non-crystalline Si3N4 with 4.3 surface NH2 and 4.3 surface NH per square nanometer, reaction [C2F3O2]* + HfCl4 → Cl* + [C2F3O2]HfCl3 at a full inhibitor layer of CF3COOH (bound by CF3COOH + NH2* → C2O2F3* + NH3; 3.4 per nm²), less one molecule per cell,, 1.16 nm² cell, gas at 10 Pa by transition-state theory on r2SCAN+rVV10 (remark: not checked against measurements; its edge-sharing tetrahedra may be unusually reactive; one patch of a glass that a learned potential made; the slab has a lower form; with estimated vibrations) => log10 of the net rate per site in s⁻¹, ignoring competing reactions (150 °C) -12.7, log10 of the net rate per site in s⁻¹, ignoring competing reactions (250 °C) -10.5, log10 of the net rate per site in s⁻¹, ignoring competing reactions (350 °C) -9.0
clean (0001) surface of ruthenium, reaction HfCp(NMe2)3 → C11H22HfN3* + H* (by C-H scission; HfCp(NMe2)3 = (cyclopentadienyl)tris(dimethylamido)hafnium) at a full inhibitor layer of trimethoxy(propyl)silane (bound by Si(nPr)(OMe)3 → SiC6H15O3* + ½ H2; 1.9 per nm²), less one molecule per cell,, 1.57 nm² cell, gas at 10 Pa by transition-state theory on rev-vdW-DF2//r2SCAN+rVV10 (remark: not checked against measurements; assumes that the H is carried off; with estimated vibrations) => log10 of the net rate per site in s⁻¹, ignoring competing reactions (150 °C) 4.1, log10 of the net rate per site in s⁻¹, ignoring competing reactions (250 °C) 3.9, log10 of the net rate per site in s⁻¹, ignoring competing reactions (350 °C) 2.5